Simulation summary

r2SCAN+rVV10 run on single NbOBr2 sheet adopting the NbOI2 crystal structure, -1% in-plane biaxial strain, relaxed starting from a polar phase (remark: not checked against measurements) finished: minimum Nb–O distance for 6-fold coordinated Nb = 1.85 Å, max. Nb-O distance (Nb CN = 6) = 1.98 Å, minimum Nb–Br distance for 6-fold coordinated Nb = 2.59 Å, max. Nb-Br distance (Nb CN = 6) = 2.67 Å